MACE-MPA-0 (machine-learned potential) predicts that Ca$_3$Sc$_4$O$_9$ [R-3, rhombohedral] has a formation energy of -3.39 eV atom⁻¹.
r2SCAN+rVV10+SOC gives SrCuZn2Sn [Imm2] a mean atomic volume of 20.6 Å³/atom.